Simulation summary

Formula  Space group  System  Theory  Remark  Result  lab value
intermetallic Y2Pt5Cu5  Pmmm, orthorhombic  neutral platinum on the yttrium site (6-fold site), 24 atoms/cell  PBEsol  -  DOS within ~0.4 eV of E_F 0.546 states/eV per atom  -
TiNb3CN3  Pm-3m, cubic  neutral vacant carbon site, 32 atoms/cell  PBEsol  -  DOS within ~0.4 eV of E_F 0.454 states/eV per atom  -
intermetallic Pt2AuCu  P63/mmc, hexagonal  -  WC  -  DOS within ~0.4 eV of E_F 0.657 states/eV per atom  -
intermetallic RhNi2Pt2  C2/m, monoclinic  -  r2SCAN  doubtful: the average over energy may be far from the value at the Fermi level itself, and can even change the other way  DOS within ~0.4 eV of E_F 1.089 states/eV per atom  -
intermetallic VPt5Ni6  Immm, orthorhombic  neutral vacant platinum site (site 3 of 3), 36 atoms/cell  PBEsol  -  DOS within ~0.4 eV of E_F 1.404 states/eV per atom  -
calcium lanthanum aluminum nitride Ca2LaAlN  P4/mmm, tetragonal  neutral vacant aluminum site, 30 atoms/cell  TM  -  DOS within ~0.4 eV of E_F 0.650 states/eV per atom  -
intermetallic MnNi6Zn  P4/mmm, tetragonal  neutral nickel on the manganese site, 32 atoms/cell  r2SCAN  -  DOS within ~0.4 eV of E_F 0.775 states/eV per atom; spin polarization near the Fermi level -52.38 %; net spin magnetic moment per cell 24.82 Bohr magnetons; maximum local spin moment 3.588 Bohr magnetons  -
intermetallic La2CuZn4Ga3  C222, orthorhombic  substitutional silver on the zinc site (site 3 of 3), on 1 of 12 sublattice sites  r²SCAN+D3(BJ)-ATM  -  DOS within ~0.4 eV of E_F 0.416 states/eV per atom  -
triniobium octabromide  -  substitutional tungsten on the niobium site in a sheet, on 1 of 9 sublattice sites  SOGGA  doubtful: the average over energy may be far from the value at the Fermi level itself, and can even change the other way  DOS within ~0.4 eV of E_F 0.235 states/eV per atom  -
ordered FeSi0.5Ge0.5  P21, monoclinic  -  N12  -  DOS within ~0.4 eV of E_F 0.946 states/eV per atom; spin polarization near the Fermi level -25.69 %; maximum local spin moment 0.939 Bohr magnetons  -
iridium germanide IrGe4  P3121, trigonal  substitutional gold on the iridium site, on 1 of 6 sublattice sites  PBEsol  -  DOS within ~0.4 eV of E_F 0.235 states/eV per atom  -
intermetallic La2Ir2Ga3  C2/m, monoclinic  -  optB88-vdW  -  DOS within ~0.4 eV of E_F 0.592 states/eV per atom  -
intermetallic TaW4  I4/m, tetragonal  neutral vacant tungsten site, 25 atoms/cell  WC  -  DOS within ~0.4 eV of E_F 0.551 states/eV per atom  -
PdAu4  I4/m  -  rMS-RPBEl  -  DOS within ~0.4 eV of E_F 0.333 states/eV per atom  -
intermetallic LaAg4In8  C2/m, monoclinic  substitutional platinum on the silver site (site 2 of 2), dopant: Pt, 12.5%  HSE03  -  DOS within ~0.4 eV of E_F 0.296 states/eV per atom  -
sodium ruthenium bismuth oxide NaRuBi2O6  R3, rhombohedral  -  SCAN  -  DOS within ~0.4 eV of E_F 0.485 states/eV per atom  -
rock-salt NbC  Fm-3m  La substituting for Nb, 1 in 27  HSE06  -  DOS within ~0.4 eV of E_F 0.285 states/eV per atom  -
fcc Fe  Fm-3m  -  HSE06  -  DOS within ~0.4 eV of E_F 0.596 states/eV per atom; spin polarization near the Fermi level -54.85 %; maximum local spin moment 3.183 Bohr magnetons  ordered moment = 0.7 μB (γ (fcc), for Fe, approximate, metastable γ-Fe at low temperature)
D019 MoIr3  -  substitutional tantalum on the molybdenum site, on 1 of 6 sublattice sites  TASK  -  DOS within ~0.4 eV of E_F 0.528 states/eV per atom  -
CrTa2NbC4  R3m  W substituting for Nb, 1 in 4  r2SCAN  -  DOS within ~0.4 eV of E_F 0.315 states/eV per atom; spin polarization near the Fermi level 1.51 %; net spin magnetic moment per cell 8.464 Bohr magnetons; maximum local spin moment 2.311 Bohr magnetons  -
intermetallic Ti2Ag  I4/mmm, tetragonal  substitutional hafnium on the silver site, on 1 of 9 sublattice sites  r²SCAN+SOC  -  DOS within ~0.4 eV of E_F 0.821 states/eV per atom  -
intermetallic Ba2ZnAl  R3m, rhombohedral  substitutional germanium on the aluminum site, on 1 of 7 sublattice sites  HSE06  -  DOS within ~0.4 eV of E_F 0.819 states/eV per atom  -
A15 V3Ir  Pm-3n  As substituting for Ir, 1 in 8  HISS  -  DOS within ~0.4 eV of E_F 0.475 states/eV per atom  -
Hf2Ti2C3N  R-3m  neutral Hf vacancy, 32-atom cell  r2SCAN  -  DOS within ~0.4 eV of E_F 0.241 states/eV per atom  -
B2 IrAl  Pm-3m, cubic  -  HSE06  doubtful  DOS within ~0.4 eV of E_F 0.172 states/eV per atom  -
magnesium rhodium platinum boride MgRh2PtB  P4/mmm, tetragonal  substitutional gallium on the boron site, on 1 of 8 sublattice sites  r2SCAN  -  DOS within ~0.4 eV of E_F 0.622 states/eV per atom  -
Hf2W2C3Si  P63/mmc, hexagonal  substitutional phosphorus on the carbon site (next to 6 W), dopant: P, 16.7%  LDA  -  DOS within ~0.4 eV of E_F 0.378 states/eV per atom  -
Sn7Ge2Si7  P2  neutral Sn-on-Ge antisite, 32-atom cell  rev-vdW-DF2  -  DOS within ~0.4 eV of E_F 0.063 states/eV per atom  -
intermetallic Ca3PtZn3  P-1, triclinic  substitutional iron on the platinum site, on 1 of 4 sublattice sites  PBEsol  -  DOS within ~0.4 eV of E_F 0.681 states/eV per atom; spin polarization near the Fermi level -11.64 %; net spin magnetic moment per cell 1.637 Bohr magnetons; maximum local spin moment 2.058 Bohr magnetons  -
intermetallic MgAgSn  F-43m, cubic  neutral tin on the silver site, 24 atoms/cell  LAK  -  DOS within ~0.4 eV of E_F 0.306 states/eV per atom  -
intermetallic Zr2InGa2  P4/mbm, tetragonal  neutral vacant zirconium site, 30 atoms/cell  r2SCAN  -  DOS within ~0.4 eV of E_F 0.409 states/eV per atom  -
titanium gallium carbide Ti6Ga2C  Fm-3m, cubic  substitutional aluminum on the gallium site, on 1 of 8 sublattice sites  optPBE-vdW  -  DOS within ~0.4 eV of E_F 1.083 states/eV per atom; net spin magnetic moment per cell 7.794 Bohr magnetons; maximum local spin moment 0.232 Bohr magnetons  -